compound  space group  system  functional  remark  ¹¹⁵In nuclear quadrupole coupling constant [MHz]  spin density integrated over the atom's Voronoi cell [electrons]
bixbyite In2O3  -  (Al(In) + Al(In)) complex, charge +1, spin 1/2, on the In site with 6 O at a mean 2.18 Å and the In site with 6 O at a mean 2.19 Å, about C1 symmetry, nucleus: In with 6 O at 2.11 to 2.32 Å, 2.32 Å from the atom with the most spin  DD-PBE0 on HSE06 geometries  -  -157  -0.009
InGaZnO4  P2/m  Mg on Zn's site next to W on In's site, Ga and Zn ordered in rows, charge +2, spin 1/2, on the In site with 6 O at a mean 2.19 Å, about C1 symmetry, nucleus: In with 6 O at 2.13 to 2.29 Å, 3.35 Å from the atom with the most spin, mean of 2 alike  DD-PBE0 on HSE06 geometries  sensitive to the k-mesh  166  0.015